Simulation summary

VZrSnSe6 (R3) was studied in RPA@r2SCAN, where its E_form equals -0.81 eV atom⁻¹.
Within BEEF-vdW, HfTi2GeO8 (Imm2) is found to have an E_form of -2.79 eV atom⁻¹.
PbMg3TeSSe2 (Cm) was studied in MS2 (remark: doubtful: it includes the strain energy of another functional's geometry), where its E_form equals -1.01 eV atom⁻¹.
Within PBEsol, Y3AsBi2 (P-3m1) is found to have an E_form of -1.15 eV atom⁻¹.
Zn3Al2O6 (R3m) was studied in LDA (remark: doubtful: it includes the strain energy of another functional's geometry), where its E_form equals -2.45 eV atom⁻¹.
LaNiGa5 (P4/mmm) was studied in GAM, where its E_form equals -0.48 eV atom⁻¹.
Within LDA, Al5NPAs3 (Cm) is found to have an E_form of -0.63 eV atom⁻¹.
Zn4SSe2Te (R3m) was studied in PBEsol, where its E_form equals -0.60 eV atom⁻¹.